{"formula": "clean GaAs (110)", "case": "neutral Te atom on As's site, 1.35 nm² cell", "xc": "r²SCAN+rVV10", "remark": "this method missed its lab check; may include the trapping of the dopant's carrier", "segregation energy from the sixth atomic layer to the top atomic layer (negative if favourable) [eV]": -1.11, "segregation energy from the sixth atomic layer to the second atomic layer (negative if favourable) [eV]": -0.42, "segregation energy from the sixth atomic layer to the third atomic layer (negative if favourable) [eV]": -0.36, "segregation energy from the sixth atomic layer to the fourth atomic layer (negative if favourable) [eV]": -0.20}